DFT results

crystal & space group & functional & remark & ΔE relative to the P-3m1 configuration [meV atom⁻¹] \\
\hline
trigonal ordered Al0.5Ga0.5N & P3m1 & HSE06 hybrid DFT & - & 2.199 \\
ZrSi3S8 & P2/m & r²SCAN+D3(BJ) & - & -22.29 \\
orthorhombic LiScTe2 & Pmma & GGA-PBEsol & - & 60.50 \\
trigonal ordered RuSi0.5Ge0.5 & P3m1 & rev-vdW-DF2 & doubtful: it includes the strain energy of another functional's geometry & 8.186 \\
trigonal ordered Hf0.25Zr0.75P & P3m1 & MS0 & doubtful: it includes the strain energy of another functional's geometry & -0.986 \\
MgHf2Ni4Al & P-31m & GAM & doubtful: it includes the strain energy of another functional's geometry & 2.470 \\
orthorhombic CaCePd2As2 & Pmma & r2SCAN meta-GGA & doubtful: it includes the strain energy of another functional's geometry & -1.481 \\
monoclinic SnPt3Te8 & C2/m & r2SCAN meta-GGA & doubtful: it includes the strain energy of another functional's geometry & 10.11 \\